Simulation summary

CaLa4Te5 [I4/mmm]
functional: r2SCAN+rVV10
bulk modulus B: 57 GPa

AuGaS2 [R-3m]
functional: DFT (r2SCAN)
bulk modulus B: 82 GPa

AlBiLa6 [P4/mmm]
functional: DFT (r2SCAN)
bulk modulus B: 41 GPa

Se3Ta2 [C2/m]
functional: DFT (r2SCAN)
bulk modulus B: 64 GPa